Simulation summary

Compound & System & Functional & Remark & Result \\
\hline
vitreous Nb2O5 & reaction Nb-O + H2O → Nb-OH + H-O of one molecule with one Nb-O bond, for one representative 2.05 Å Nb–O bond, attacked Nb coordinated by 7 O, leaving O by 2 Nb, Nb–O–Nb angle 110° & r2SCAN+rVV10 & a learned potential made the glass; the attacked bond doesn't fully break & computed transition-state band gap at Γ 3.13 eV; computed zone-center band gap of the reacted supercell 3.06 eV \\
vitreous Hf2Si2O5N2 & reaction Si-N + H2O → Si-OH + H-N of one molecule with one Si-N bond, one representative bond, length 1.7 Å, reacting Si center with 2 O and 2 N neighbors, departing N with 3 Si at 122° and 123° relative to the bond & PBE0-D3(BJ) on r2SCAN+rVV10 geometries & a learned potential made the glass & computed HOMO–LUMO gap at Γ of the initial molecule-free cell 4.85 eV; computed HOMO–LUMO gap of the reactant-complex cell at Γ 4.96 eV \\
vitreous AlN & reaction Al-N + HBr → Al-Br + H-N of one molecule with one Al-N bond, for a single typical 1.9 Å bond, target Al 4-fold coordinated by N, leaving N 4-fold by Al at 112°, 116° and 121° to the bond & PBE0-D3(BJ) on r2SCAN+rVV10 geometries & a learned potential made the glass; the molecule falls apart with no barrier; the attacked bond doesn't fully break & computed zone-center band gap of the reacted supercell 3.66 eV \\
phosphosilicate glass with one P to eight Si (modelled as Si32P4O74) & reaction P=O + HF → P(F)-OH of one molecule with one P=O bond, at one 1.45 Å bond picked for a low product, with the attacked P bonded to 4 O, and the double bond's O to 1 P & PBE0-D3(BJ) on r2SCAN+rVV10 geometries & the glass is a bond-switching model & computed HOMO–LUMO gap at Γ of the initial molecule-free cell 7.85 eV; computed HOMO–LUMO gap of the reactant-complex cell at Γ 7.90 eV; computed transition-state band gap at Γ 7.93 eV; computed zone-center band gap of the reacted supercell 7.91 eV \\
amorphous Al2O3 & reaction Al-O + H2 → Al-H + H-O of one molecule with one Al-O bond, at one 1.83 Å bond picked as typical, with the attacked Al bonded to 5 O, and the leaving O to 3 Al at angles of 98° and 107° to the bond & r2SCAN+rVV10 & a learned potential made the glass & computed HOMO–LUMO gap at Γ of the initial molecule-free cell 4.36 eV; computed HOMO–LUMO gap of the reactant-complex cell at Γ 4.44 eV; computed transition-state band gap at Γ 3.98 eV; computed zone-center band gap of the reacted supercell 4.45 eV \\
amorphous Al2SiO5 & reaction Al-O + H2O → Al-OH + H-O of one molecule with one Al-O bond, at one 1.87 Å bond picked as typical, with the attacked Al bonded to 5 O, and the leaving O to 4 Al at angles of 84°, 123° and 138° to the bond & PBE0-D3(BJ) on r2SCAN+rVV10 geometries & a learned potential made the glass; the highest of 2 saddles & computed transition-state band gap at Γ 6.54 eV \\
amorphous SiN:H network in which H makes up 20% of the atoms (Si44N62H26 cell) & reaction Si-H + H2S → Si-SH + H2 of one molecule with one Si-H bond, single representative site, d(Si–H) = 1.48 Å, attacked Si coordination: 2 H + 2 N, leaving H coordination: 1 Si & PBE0-D3(BJ) on r2SCAN+rVV10 geometries & the glass is a bond-switching model & computed HOMO–LUMO gap at Γ of the initial molecule-free cell 5.71 eV; computed HOMO–LUMO gap of the reactant-complex cell at Γ 5.66 eV; computed transition-state band gap at Γ 5.27 eV; computed zone-center band gap of the reacted supercell 5.27 eV \\
SiOCN glass (H atomic fraction 11%, model stoichiometry Si40O40N18C10H14) & reaction Si-C + NH3 → Si-NH2 + H-C of one molecule with one Si-C bond, at a representative 1.88 Å Si–C bond, attacked Si coordinated by 2 O, 1 N and 1 C, leaving C by 2 H and 2 Si at 106°, 106° and 129° to the bond & r2SCAN+rVV10 & the glass is a bond-switching model & computed HOMO–LUMO gap at Γ of the initial molecule-free cell 4.34 eV; computed HOMO–LUMO gap of the reactant-complex cell at Γ 4.34 eV; computed transition-state band gap at Γ 4.19 eV; computed zone-center band gap of the reacted supercell 4.33 eV \\
vitreous La2Si2O7 & reaction Si-O + H2O → Si-OH + H-O of one molecule with one Si-O bond, attack on Si with 4 O ligands, at one bond of length 1.61 Å selected for a low TS, leaving O attached to 1 Si and 2 La at 115° and 144° relative to the bond & r2SCAN+rVV10 & a learned potential made the glass; the attacked bond doesn't fully break & computed zone-center band gap of the reacted supercell 4.56 eV \\
vitreous Si2N2O & reaction Si-N + NH3 → Si-NH2 + H-N of one molecule with one Si-N bond, one representative bond, length 1.69 Å, reacting Si center with 1 O and 3 N neighbors, departing N with 3 Si at 90° and 156° relative to the bond & PBE0-D3(BJ) on r2SCAN+rVV10 geometries & a learned potential made the glass & computed HOMO–LUMO gap at Γ of the initial molecule-free cell 4.96 eV; computed HOMO–LUMO gap of the reactant-complex cell at Γ 5.01 eV \\
vitreous HfO2 & reaction Hf-O + H2O → Hf-OH + H-O of one molecule with one Hf-O bond, for a single typical 2.2 Å bond, target Hf 6-fold coordinated by O, leaving O 4-fold by Hf at 99°, 102° and 105° to the bond & PBE0-D3(BJ) on r2SCAN+rVV10 geometries & a learned potential made the glass; the attacked bond doesn't fully break; a higher saddle may lie on the way & computed transition-state band gap at Γ 5.81 eV \\
Si52N56H16 model of Si-rich a-SiN:H with 13% hydrogen content & reaction Si-H + HF → Si-F + H2 of one molecule with one Si-H bond, cleavage of one 1.47 Å bond chosen for a low-lying transition state, between an attacked Si bonded to 1 H and 3 N and a leaving H bonded to 1 Si & PBE0-D3(BJ) on r2SCAN+rVV10 geometries & the glass is a bond-switching model; the highest of 2 saddles; the H passes by way of another atom & computed transition-state band gap at Γ 4.12 eV \\